4H-SiC crystal grown at 1400 °C (anion share 0.7) with Al incorporated at 10^17 cm⁻³ / our DFT code (r²SCAN) / log10 of the free hole concentration p in cm⁻³: 16.73 / dopant chemical potential relative to saturation: -1.51 eV
CdTe:P (20% CdSe, [P] = 10^18.5 cm⁻³, growth temperature 1000 °C, anion share 0.3) / VASP (PBEsol with hybrid band edges) / log10 of the free hole concentration p in cm⁻³: 17.20 / base-10 logarithm of the compensating charge per cubic centimeter: 18.33 / decimal logarithm of the solubility in atoms per cubic centimetre: 18.78 / dopant chemical potential relative to saturation: -0.110 eV
GaAs doped to 10^16.4 cm⁻³ with beryllium, grown at 500 °C in 10^−1 bar of hydrogen with the anion chemical potential a fraction 0.5 of the way from the anion-poor to the anion-rich limit, and subsequently annealed at 400 °C / our DFT code (r²SCAN) / log10 of the free hole concentration p in cm⁻³: 16.39 / dopant chemical potential relative to saturation: -1.13 eV
BAs with 15% BP, doped with 10^19.2 cm⁻³ Be, grown at 900 °C with anion share 0.5 and 10^−2 bar of hydrogen, annealed at 900 °C / VASP (PBEsol with hybrid band edges) / log10 of the free hole concentration p in cm⁻³: 19.20 / acceptor binding energy: 0.0522 eV / decimal logarithm of the solubility in atoms per cubic centimetre: 19.09 / dopant chemical potential relative to saturation: 0.0530 eV
Si, doped with 10^20.63 cm⁻³ B, grown at 900 °C / VASP (PBEsol) / log10 of the free hole concentration p in cm⁻³: 20.63 / acceptor binding energy: 0.0263 eV / decimal logarithm of the solubility in atoms per cubic centimetre: 19.70 / dopant chemical potential relative to saturation: 0.376 eV
copper-doped ZnTe with a dopant concentration of 10^16.7 cm⁻³, grown at 925 °C and anion share 0.9 / our DFT code (r²SCAN) / log10 of the free hole concentration p in cm⁻³: 19.14 / acceptor binding energy: 0.0873 eV / base-10 logarithm of the compensating charge per cubic centimeter: 13.1 / decimal logarithm of the solubility in atoms per cubic centimetre: 20.64 / dopant chemical potential relative to saturation: -1.37 eV
sodium-doped SnO with a dopant concentration of 10^19.6 cm⁻³, grown at 700 °C and anion share 1 / our DFT code (r²SCAN) / log10 of the free hole concentration p in cm⁻³: 19.62 / base-10 logarithm of the compensating charge per cubic centimeter: 14.07 / dopant chemical potential relative to saturation: -0.176 eV
nitrogen-doped ZnTe with a dopant concentration of 10^16.89 cm⁻³, grown at 1000 °C and anion share 0.31 / VASP (PBEsol) / log10 of the free hole concentration p in cm⁻³: 18.61 / acceptor binding energy: 0.0447 eV / decimal logarithm of the solubility in atoms per cubic centimetre: 18.20 / dopant chemical potential relative to saturation: -0.343 eV
GaSb–GaAs alloy (45% GaAs) doped with Zn to 10^17.8 cm⁻³, grown at 450 °C, anion share 0.7 and a hydrogen partial pressure of 10^−1 bar, with a post-growth anneal at 450 °C / VASP (PBEsol with hybrid band edges) / log10 of the free hole concentration p in cm⁻³: 17.75 / base-10 logarithm of the compensating charge per cubic centimeter: 12.64 / dopant chemical potential relative to saturation: -0.626 eV
niobium-doped WS2 with a dopant concentration of 10^20.5 cm⁻³, grown at 900 °C and anion share 0.8 / our DFT code (r²SCAN) / log10 of the free hole concentration p in cm⁻³: 20.50 / decimal logarithm of the solubility in atoms per cubic centimetre: 20.74 / dopant chemical potential relative to saturation: -0.164 eV
cadmium-doped GaSe with a dopant concentration of 10^16.55 cm⁻³, grown at 900 °C and anion share 1 / VASP (PBEsol with hybrid band edges) / log10 of the free hole concentration p in cm⁻³: 15.30 / base-10 logarithm of the compensating charge per cubic centimeter: 16.55 / dopant chemical potential relative to saturation: -0.510 eV
SnSe, doped with 10^18.8 cm⁻³ Na, grown at 400 °C with anion share 1 / HSE (33% exact exchange) defect energies in mass action / log10 of the free hole concentration p in cm⁻³: 18.88 / base-10 logarithm of the compensating charge per cubic centimeter: 13.59 / dopant chemical potential relative to saturation: -0.111 eV
CuInSe2:Cd (N_Cd = 10^18 cm⁻³, T_growth = 900 °C, anion share = 1, Cu share = 1) / VASP (PBEsol with hybrid band edges) / log10 of the free hole concentration p in cm⁻³: 17.76 / base-10 logarithm of the compensating charge per cubic centimeter: 20.78 / dopant chemical potential relative to saturation: -0.925 eV
Ge, doped with 10^20.22 cm⁻³ Ga, grown at 800 °C / our DFT code (r²SCAN) / log10 of the free hole concentration p in cm⁻³: 20.22 / dopant chemical potential relative to saturation: -0.531 eV
magnesium-doped GaAs with a dopant concentration of 10^16.6 cm⁻³, grown at 875 °C and anion share 0.5 / VASP (PBEsol) / log10 of the free hole concentration p in cm⁻³: 16.72 / base-10 logarithm of the compensating charge per cubic centimeter: 13.74 / dopant chemical potential relative to saturation: -0.938 eV
ZnTe, doped with 10^19.43 cm⁻³ As, grown at 1000 °C with anion share 0.3 and 10^0 bar of hydrogen, annealed at 700 °C / HSE (33% exact exchange) defect energies in mass action / log10 of the free hole concentration p in cm⁻³: 19.42 / base-10 logarithm of the compensating charge per cubic centimeter: 17.39
GaSe:P (50% InSe, [P] = 10^17.55 cm⁻³, growth temperature 650 °C, anion share 1) / our DFT code (r²SCAN) / log10 of the free hole concentration p in cm⁻³: 16.91 / base-10 logarithm of the compensating charge per cubic centimeter: 13.48 / dopant chemical potential relative to saturation: 0.0726 eV
zinc-doped GaSb with a dopant concentration of 10^19.3 cm⁻³, grown at 500 °C and anion share 0.55 / our DFT code (r²SCAN) / log10 of the free hole concentration p in cm⁻³: 19.30 / dopant chemical potential relative to saturation: -0.643 eV
CuI, doped with 10^16.5 cm⁻³ Zn, grown at 350 °C with anion share 0.75 / HSE (33% exact exchange) defect energies in mass action / log10 of the free hole concentration p in cm⁻³: 20.12
arsenic-doped WSe2 with a dopant concentration of 10^18 cm⁻³, grown at 1100 °C and anion share 0.1 / VASP (PBEsol) / log10 of the free hole concentration p in cm⁻³: 17.78 / acceptor binding energy: 0.0789 eV / decimal logarithm of the solubility in atoms per cubic centimetre: 20.11 / dopant chemical potential relative to saturation: -0.761 eV
CdTe, doped with 10^17.3 cm⁻³ As and 10^16.8 cm⁻³ Cl, grown at 400 °C with anion share 0.2 / HSE (33% exact exchange) defect energies in mass action / log10 of the free hole concentration p in cm⁻³: 16.90 / decimal logarithm of the solubility in atoms per cubic centimetre: 17.20 / dopant chemical potential relative to saturation: 0.0314 eV
diamond (C), doped with 10^17.4 cm⁻³ B, grown at 830 °C / our DFT code (r²SCAN) / log10 of the free hole concentration p in cm⁻³: 16.35 / decimal logarithm of the solubility in atoms per cubic centimetre: 18.43 / dopant chemical potential relative to saturation: -0.423 eV
Ge co-doped with Ga (10^19.9 cm⁻³) and Sn (10^20.7 cm⁻³) and grown at 900 °C / our DFT code (r²SCAN) / log10 of the free hole concentration p in cm⁻³: 19.90 / dopant chemical potential relative to saturation: -0.213 eV
4H-SiC crystal grown in hydrogen (10^−1 bar, 2200 °C, anion share 0.5) with Al incorporated at 10^20.4 cm⁻³ and then heat-treated at 1200 °C / VASP (PBEsol with hybrid band edges) (remark: hydrogen from H2 or its compound with the anion, whichever gives it the lower chemical potential) / log10 of the free hole concentration p in cm⁻³: 17.72 / acceptor binding energy: 0.354 eV / dopant chemical potential relative to saturation: 0.100 eV
phosphorus-doped CdTe with a dopant concentration of 10^17 cm⁻³, grown at 800 °C and anion share 0.25 / our DFT code (r²SCAN) / log10 of the free hole concentration p in cm⁻³: 17.23 / dopant chemical potential relative to saturation: -0.935 eV
ZnTe–MgTe alloy (32% MgTe) doped with P to 10^18 cm⁻³, grown at 750 °C, anion share 0.6 and a hydrogen partial pressure of 10^−1 bar, with a post-growth anneal at 450 °C / VASP (PBEsol with hybrid band edges) / log10 of the free hole concentration p in cm⁻³: 17.13 / dopant chemical potential relative to saturation: 0.0598 eV
SiGe:Ga,Sn (10% Ge, N_Ga = 10^19.5 cm⁻³, N_Sn = 10^20 cm⁻³, T_growth = 900 °C) / VASP (PBEsol with hybrid band edges) / log10 of the free hole concentration p in cm⁻³: 19.50 / acceptor binding energy: 0.0396 eV / base-10 logarithm of the compensating charge per cubic centimeter: 14.27 / dopant chemical potential relative to saturation: -0.0316 eV
GaAs:Be (40% AlAs, [Be] = 10^19.9 cm⁻³, growth temperature 900 °C, anion share 0.7) / VASP (PBEsol with hybrid band edges) / log10 of the free hole concentration p in cm⁻³: 19.63 / dopant chemical potential relative to saturation: -0.0720 eV
MoS2, doped with 10^20.68 cm⁻³ Nb and 10^19.8 cm⁻³ Re, grown at 900 °C with anion share 0.75 / VASP (PBEsol) / log10 of the free hole concentration p in cm⁻³: 20.62 / decimal logarithm of the solubility in atoms per cubic centimetre: 20.85 / dopant chemical potential relative to saturation: -0.133 eV
silicon grown at 850 °C under a hydrogen partial pressure of 10^−3.5 bar with aluminum and antimony concentrations of 10^16 and 10^18.1 cm⁻³ respectively / VASP (PBEsol with hybrid band edges) / log10 of the free hole concentration p in cm⁻³: 3.112 / acceptor binding energy: 0.0327 eV / decimal logarithm of the solubility in atoms per cubic centimetre: 18.78 / dopant chemical potential relative to saturation: -0.225 eV
GaAs–AlAs alloy (25% AlAs) doped with Be to 10^18.6 cm⁻³, grown at 850 °C, anion share 0.65 and a hydrogen partial pressure of 10^−1 bar, with a post-growth anneal at 400 °C / our DFT code (r²SCAN) / log10 of the free hole concentration p in cm⁻³: 18.60 / acceptor binding energy: 0.0296 eV / base-10 logarithm of the compensating charge per cubic centimeter: 13.72 / dopant chemical potential relative to saturation: -0.910 eV
ZnTe, doped with 10^20.2 cm⁻³ P, grown at 825 °C with anion share 1 and 10^−1 bar of hydrogen, annealed at 500 °C / VASP (PBEsol with hybrid band edges) / log10 of the free hole concentration p in cm⁻³: 19.63 / decimal logarithm of the solubility in atoms per cubic centimetre: 18.19 / dopant chemical potential relative to saturation: 0.719 eV